With DFT (PBE), we obtain for ZrSi5N8 (I-4) (remark: doubtful) a CBM effective mass of 0.44 m_e. Calculations on AgH4GaO4 (P2/m) (pressure: 3 GPa) with HSE06@PBE yield a computed minimum direct band gap of 2.933 eV. With PET-OMAD-S+D3(BJ) (machine-learned potential), we obtain for a 2D sheet of BN an average two-dimensional elastic modulus E2D of 261.8 N/m. With DFT (PBE), we obtain for Co2Ir (I4/mmm) (remark: not the ground state; doubtful) a magnetic moment per atom of 1.09 μB/atom. With vdW-DF-C09, we obtain for TaMnB2 (Amm2) (ε_biax = +0.75% in the (010) plane) a density of states N(E) averaged over approximately EF ± 0.2 eV of 0.554 states/eV per atom, an average electron speed at the Fermi level of 3.041 10⁵ m/s, a spin polarization near EF of 35.48 % and a max. atomic spin moment ms of 1.644 μ_B. With DFT (PBEsol), we obtain for YScTa2O8 (P2) (ε_biax = +1% in the (001) plane) a mean atomic volume of 12.2 Å^3/atom. Calculations on Hf2TiNb3N6 (P3m1) (+3% strain applied along the [11-20] axis) with DFT-LDA yield an a-axis lattice constant of 3.095 Å, a unit-cell parameter c of 14.95 Å, a mass per unit volume of 10.09 g/cm^3, an average distance from each atom to its closest neighbor of 2.164 Å, a minimum first-shell distance around Nb of 2.176 Å and a longest Nb–neighbour distance in the first coordination sphere of 2.232 Å. Calculations on Hf2ZrSiO8 (I-4m2) (ε_biax = +1.5% in the (001) plane) with rev-vdW-DF2 yield a computed minimum direct band gap of 4.279 eV.